Compound, System, Theory, Remark, Result
"OH/4H-SiC(0001) (1 ML, Si on-top sites)", "band of the bend of OH bonded to Mo and Si (the lower in wavenumber of 2 such; one mode per cell) at the reacting site after the step O-H* + MoO2Cl2 → O-MoO2Cl* + HCl, 1.0 nm² supercell", rev-vdW-DF2, an idealized termination; the product may have lower forms, harmonic wavenumber 1015 cm-1
α-cristobalite SiO2(101) with 4.9 single silanols per nm², "band of the O-H stretch of OH bonded to Si (one mode per cell) at the reacting site after the step O-HfI3* + H2S → O-HfI2(SH)* + HI (earlier: HfI4 binds at O-H and loses I as HI), 1.6 nm² cell", DFT (PBEsol), such values missed their lab check in r2SCAN+rVV10; the product may have lower forms, harmonic wavenumber 3619 cm-1
"HfO2(-111) (monoclinic, hydroxylated, terminal OH 2.3/nm², bridging OH 2.3/nm²)", "band of the torsion of OH bonded to Hf (mixed with the Hf-O stretch of OH bonded to Hf; 3 modes per cell), 1.3 nm² supercell", r²SCAN+rVV10, such values missed their lab check in r2SCAN+rVV10, harmonic wavenumber (intensity-weighted mean) 533 cm-1; harmonic wavenumber with D in place of H 402 cm-1
amorphous InGaZnO4 with a surface OH density of 6.9 nm⁻², "band of the symmetric C-H stretch of CH3 bonded to Si (the higher in wavenumber of 2 such; one mode per cell) at the reacting site after the step O-H* + O-SiMe2(NMe2)* → (O)2SiMe2* + HNMe2 (earlier: SiMe2(NMe2)2 binds at O-H and loses NMe2 as HNMe2), 1.2 nm² supercell", rev-vdW-DF2, "such values missed their lab check in r2SCAN+rVV10; one small patch, and a learned potential made the glass; the product may have lower forms", harmonic wavenumber 2937 cm-1
hydroxylated α-Al2O3(0001) surface with 15.3 bridging OH groups per nm², "band of the scissor of CH2 bonded to two C (mixed with the bend of CH bonded to two C and Ru; 2 modes per cell) at the reacting site after the step Ru(chd)(CO)3 → Ru(chd)(CO)2* + CO (chd = 1,3-cyclohexadiene), 1.4 nm² supercell", r²SCAN+rVV10, such values missed their lab check in r2SCAN+rVV10; the product may have lower forms, harmonic wavenumber (intensity-weighted mean) 1488 cm-1; harmonic wavenumber with D in place of H 1089 cm-1
Rh(111) (clean), "band of the umbrella of CH3 bonded to Al and Rh (one mode per cell) at the reacting site before the step Cl* + AlMe2* → AlMe2Cl (earlier: AlMe2Cl monomer dissociates at its bond to Cl), 1.0 nm² supercell", rev-vdW-DF2, such values missed their lab check in r2SCAN+rVV10, harmonic wavenumber 1168 cm-1
β-phase Si3N4 (0001) surface with areal densities of 6.0 NH2/nm² and 6.0 NH/nm², "band of the antisymmetric Si-N stretch of N bonded to Hf and two Si (one mode per cell) at the reacting site after the step N-HfCl3* + N2H4 → N-HfCl2(NHNH2)* + HCl (earlier: HfCl4 binds at N-H and loses Cl as HCl), 1.5 nm² supercell", r²SCAN+rVV10, such values missed their lab check in r2SCAN+rVV10; the product may have lower forms, harmonic wavenumber 1053 cm-1; harmonic wavenumber with D in place of H 1053 cm-1
Ir(111) (clean), "band of the antisymmetric deformation of CH3 bonded to Al and Ir (the higher in wavenumber of 2 such; one mode per cell) at the reacting site before the step Cl* + AlMe2* → AlMe2Cl (earlier: AlMe2Cl monomer dissociates at its bond to Cl), 1.0 nm² supercell", rev-vdW-DF2, such values missed their lab check in r2SCAN+rVV10, harmonic wavenumber 1421 cm-1
otherwise hydrogen-covered germanium (110) face, "gain peak (mostly the antisymmetric B-H stretch of BH2 bonded to Ge) in the infrared difference spectrum (after less before, reacting groups only, field normal to the surface, 20 cm-1 line width) of the step BH3(g) → BH2* + H* (at two bonded surface atoms (bare Ge and bare Ge)), 1.4 nm² supercell", r²SCAN+rVV10, the product may have lower forms, harmonic wavenumber 2677 cm-1
clean Si(111)-2 × 2 bearing adatoms, "band of the rock of AsH2 bonded to Si (one mode per cell) at the reacting site after the step AsH3(g) → AsH2* + H* (at an adatom and the nearest rest atom (bare Si and bare Si)), 1.5 nm² supercell", r²SCAN+rVV10, the product may have lower forms, harmonic wavenumber 602 cm-1; harmonic wavenumber with D in place of H 438 cm-1
Al(111) (clean), "band of the Mo-F stretch of F bonded to Al and Mo (mixed with the Al-F stretch of F bonded to Al and Mo; the highest in wavenumber of 3 such; one mode per cell) at the reacting site after the step MoF6 → MoF5* + F*, 1.1 nm² supercell", r²SCAN+rVV10, such values missed their lab check in r2SCAN+rVV10; the product may have lower forms, harmonic wavenumber 416 cm-1
Ru(0001) (clean), "band of the twist of CH2 bonded to N and Ru (mixed with the rock of CH2 bonded to N and Ru; rock of CH3 bonded to N; one mode per cell) at the reacting site after the step NMe2* → MeN=CH2* + H* (earlier: NMe2 is adsorbed alone), 1.0 nm² supercell", DFT (PBEsol), such values missed their lab check in r2SCAN+rVV10; the product may have lower forms, harmonic wavenumber 1103 cm-1